DFT (PBE) gives Ir2Nd2O7 in Fd-3m (biaxially strained by +4.5% in the (001) plane) (remark: doubtful: the average over energy may be far from the value at the Fermi level itself, and can even change the other way) an electronic density of states near the Fermi level (within about 0.4 eV) of 0.931 states/eV per atom and a spin polarization ratio near the Fermi energy of 51.47 %. revPBE predicts that Ta3SnS6 in P63/mcm (-3% biaxial strain in the (0001) plane) has an electronic density of states near the Fermi level (within about 0.4 eV) of 0.278 states/eV per atom. r²SCAN+rVV10 gives CN3Ti8 in C222 (under an applied pressure of 8 GPa) an electronic density of states near the Fermi level (within about 0.4 eV) of 0.444 states/eV per atom. DFT (PBEsol) gives ordered Au3Ga0.5Al0.5Cl6 in R-3m (remark: doubtful) an electronic density of states near the Fermi level (within about 0.4 eV) of 0.291 states/eV per atom. r2SCAN meta-GGA predicts that PbS8Sn3 in Cmmm has an electronic density of states near the Fermi level (within about 0.4 eV) of 0.187 states/eV per atom. DFT (PBEsol) predicts that AsO5W in Pnma (remark: doubtful) has an electronic density of states near the Fermi level (within about 0.4 eV) of 0.313 states/eV per atom. DFT (PBEsol) gives HfO3Se5Ta3 in Pmm2 an electronic density of states near the Fermi level (within about 0.4 eV) of 0.290 states/eV per atom. DFT (PBEsol) predicts that N6Nb5Ta in C2/m (biaxially strained by -1% in the (001) plane) has an electronic density of states near the Fermi level (within about 0.4 eV) of 0.377 states/eV per atom and an average of the two in-plane principal stresses (tension taken as positive) of -7.258 GPa.